Computed values

Crystal  Space group  System  Theory  Remark  Result
In5GaN6  P3m1  biaxially strained by -3% in the (0001) plane  GGA-PBEsol  -  energy relative to the unstrained cell 23.15 meV/atom; mean in-plane stress, positive in tension -8.485 GPa
Ta3Mo2  Fmmm  -  AM05  -  density of states within about 0.2 eV of the Fermi level 0.790 states/eV per atom
RhCuAl4  I422  ε_[110] = +2%, uniaxial  GGA-PBE  -  volume 15.5 Å³/atom
TaTe4  P4/mcc  -  PET-OMAD-S (machine-learned potential)  without LO-TO splitting  highest zone-center phonon frequency 180 cm-1